First-principles data

ScTi2Al5 (No. 139) by anisotropic Eliashberg theory in PBEsol => Tc (aniso. Eliashberg) 0.0 K
Ni3In2S2 (No. 166) by anisotropic Eliashberg theory in PBEsol => Tc (aniso. Eliashberg) 0.0 K
In2Ga (No. 140) by anisotropic Eliashberg theory in PBEsol => Tc (aniso. Eliashberg) 4.2 K
Ba7Pd5 (No. 12) by anisotropic Eliashberg theory in PBEsol => Tc (aniso. Eliashberg) 0.0 K